Simulation summary

PBEsol+D3(BJ) gives SnZn (P-6m2) a density of states within about 0.2 eV of the Fermi level of 0.397 states/eV per atom and a mean Fermi velocity of 14.26 10⁵ m/s. PBEsol predicts that TaAlCa2O6 (Fm-3m) has a mean electron effective mass of 0.74 m_e.